CoPd2Pt (Cm) | GGA-PBEsol | near-Fermi-level density of states (DOS, window half-width ≈ 0.2 eV) 1.138 states/eV per atom | average Fermi velocity 2.899 10⁵ m/s | spin polarization around the Fermi energy -53.65 % | maximum spin magnetic moment on a single atom 2.084 μ_B
AgCuSn2 (P3m1), on the lattice of AgCuAl2 | GGA-PBE | near-Fermi-level density of states (DOS, window half-width ≈ 0.2 eV) 0.364 states/eV per atom | average Fermi velocity 9.520 10⁵ m/s
CoPtGeSi (No. 25) | MS2 | near-Fermi-level density of states (DOS, window half-width ≈ 0.2 eV) 0.238 states/eV per atom | average Fermi velocity 5.137 10⁵ m/s | maximum spin magnetic moment on a single atom 0.688 μ_B
HfWN₂ (No. 164), +0.5% equibiaxial strain in (10-10) | GGA-PBE | near-Fermi-level density of states (DOS, window half-width ≈ 0.2 eV) 0.211 states/eV per atom | average Fermi velocity 4.208 10⁵ m/s
hexagonal WC (No. 187), -1% equibiaxial strain in (0001) | r²SCAN | near-Fermi-level density of states (DOS, window half-width ≈ 0.2 eV) 0.146 states/eV per atom
Mo2CoS4 (C2/m), +2% biaxial strain in the (010) plane, other dimensions held | GGA-PBE | near-Fermi-level density of states (DOS, window half-width ≈ 0.2 eV) 0.505 states/eV per atom | E_strain 10.08 meV per atom | avg. in-plane stress (+ = tension) 5.026 GPa
ilmenite TiFeO₃ (No. 148) | RPBE | near-Fermi-level density of states (DOS, window half-width ≈ 0.2 eV) 0.439 states/eV per atom | spin polarization around the Fermi energy -100 % | maximum spin magnetic moment on a single atom 3.407 μ_B; vs lab value: ordered moment 4 μB (for Fe, approximate, neutron diffraction)
CoCu (No. 59) | revPBE | near-Fermi-level density of states (DOS, window half-width ≈ 0.2 eV) 0.863 states/eV per atom | average Fermi velocity 3.144 10⁵ m/s | spin polarization around the Fermi energy -62.13 % | maximum spin magnetic moment on a single atom 1.575 μ_B
ordered Ta₀.₅Nb₀.₅C (No. 25) | SCAN | near-Fermi-level density of states (DOS, window half-width ≈ 0.2 eV) 0.777 states/eV per atom | average Fermi velocity 3.628 10⁵ m/s
HfTi₂TaSi₄ (No. 47) | RPBE | near-Fermi-level density of states (DOS, window half-width ≈ 0.2 eV) 0.585 states/eV per atom
PtPdSi₂ (No. 31) | LDA | near-Fermi-level density of states (DOS, window half-width ≈ 0.2 eV) 0.254 states/eV per atom
TiS₂ (No. 164), +1.5% equibiaxial strain in (0001) | GFN1-xTB (tight binding) (remark: doubtful: it relaxed to a cell whose proportions differ from the given one's by over 8%) | near-Fermi-level density of states (DOS, window half-width ≈ 0.2 eV) 0.416 states/eV per atom | average Fermi velocity 0.983 10⁵ m/s | E_strain 3.236 meV per atom | avg. in-plane stress (+ = tension) 1.778 GPa
ordered MnGa₀.₅Al₀.₅In (No. 99) | r²SCAN (remark: not the ground state) | near-Fermi-level density of states (DOS, window half-width ≈ 0.2 eV) 0.422 states/eV per atom | spin polarization around the Fermi energy -25.03 % | maximum spin magnetic moment on a single atom 3.570 μ_B
HfWSbP (No. 44), -2.4% equibiaxial strain in (001) | GGA-PBEsol | near-Fermi-level density of states (DOS, window half-width ≈ 0.2 eV) 0.182 states/eV per atom
fcc Al | GGA-PBE | near-Fermi-level density of states (DOS, window half-width ≈ 0.2 eV) 0.389 states/eV per atom | average Fermi velocity 15.00 10⁵ m/s | modulus of rigidity (Hill average) 32.18 GPa | modulus of elasticity (Hill average) 84.94 GPa | elastic stiffness coefficient c11 114.9 GPa | elastic stiffness coefficient c12 60.32 GPa; vs lab value: shear modulus 26 GPa (typical value), Young's modulus 70 GPa (fcc), C11 108 GPa (fcc, single crystal, 298 K), C12 62.2 GPa (single crystal, 293 K, isothermal)
FeCoSi4 (R-3m) | vdW-DF | near-Fermi-level density of states (DOS, window half-width ≈ 0.2 eV) 0.643 states/eV per atom
NiCu (Cmmm) | GGA-PBEsol (remark: doubtful: the k-mesh, or the interpolation on it, may be too coarse) | near-Fermi-level density of states (DOS, window half-width ≈ 0.2 eV) 0.859 states/eV per atom | average Fermi velocity 3.324 10⁵ m/s
rock-salt HfC (Fm-3m) | GGA-PBEsol | near-Fermi-level density of states (DOS, window half-width ≈ 0.2 eV) 0.142 states/eV per atom | modulus of rigidity (Hill average) 194.5 GPa | modulus of elasticity (Hill average) 465.0 GPa | elastic stiffness coefficient c11 553.6 GPa | elastic stiffness coefficient c12 104.9 GPa | elastic stiffness coefficient c44 176.8 GPa; vs lab value: shear modulus 179 GPa (rock salt), Young's modulus 424 GPa (rock salt), C11 500 GPa (B1 NaCl, 298 K), C12 114 GPa (B1 NaCl, 298 K), C44 180 GPa (B1 NaCl, 298 K)
ordered ZrSi₀.₅Ge₀.₅ (No. 47), fixed Ti₂SiGe cell | TPSS | near-Fermi-level density of states (DOS, window half-width ≈ 0.2 eV) 0.380 states/eV per atom | average Fermi velocity 6.095 10⁵ m/s
Pt₃Ge (No. 225), under 15 GPa pressure | WC | near-Fermi-level density of states (DOS, window half-width ≈ 0.2 eV) 0.551 states/eV per atom | average Fermi velocity 6.582 10⁵ m/s
WNbSe4 (P-6m2) | rev-vdW-DF2 | near-Fermi-level density of states (DOS, window half-width ≈ 0.2 eV) 0.484 states/eV per atom
FeB-type HfSi | GGA-PBEsol | near-Fermi-level density of states (DOS, window half-width ≈ 0.2 eV) 0.222 states/eV per atom
Ta₃NiC₄ (No. 71) | PW91 | near-Fermi-level density of states (DOS, window half-width ≈ 0.2 eV) 0.404 states/eV per atom
TaC (No. 187), fixed TaN cell | LDA (VWN) | near-Fermi-level density of states (DOS, window half-width ≈ 0.2 eV) 0.709 states/eV per atom | average Fermi velocity 4.210 10⁵ m/s
CsMoF3 (Pm-3m) | GGA-PBEsol | near-Fermi-level density of states (DOS, window half-width ≈ 0.2 eV) 1.039 states/eV per atom
HfS2 (P63/mmc) | GGA-PBE (remark: doubtful) | near-Fermi-level density of states (DOS, window half-width ≈ 0.2 eV) 0.112 states/eV per atom
TiMoN₂ (No. 187), uniaxial strain ∥ [0001]: +1.5%, transverse dimensions constant | LDA | near-Fermi-level density of states (DOS, window half-width ≈ 0.2 eV) 0.448 states/eV per atom
Ti₂CO (No. 166), +1% equibiaxial strain in (11-20) | LAK | near-Fermi-level density of states (DOS, window half-width ≈ 0.2 eV) 0.402 states/eV per atom
W₂CuAl₅ (No. 123), +1.6% strain applied along the [100] axis | GGA-PBE | near-Fermi-level density of states (DOS, window half-width ≈ 0.2 eV) 0.124 states/eV per atom | E_strain 2.019 meV per atom | stress along the uniaxial loading direction (positive for tension) 2.734 GPa
C54 TiSi2 (Fddd), +2.4% biaxial strain in the (001) plane | r²SCAN | near-Fermi-level density of states (DOS, window half-width ≈ 0.2 eV) 0.342 states/eV per atom
Ti₂AlN MAX phase, -2.4% biaxial strain in (0001), no Poisson relaxation | PW91 | near-Fermi-level density of states (DOS, window half-width ≈ 0.2 eV) 0.455 states/eV per atom
TlCu4Se3 (P4/mmm) | GGA-PBE | near-Fermi-level density of states (DOS, window half-width ≈ 0.2 eV) 0.388 states/eV per atom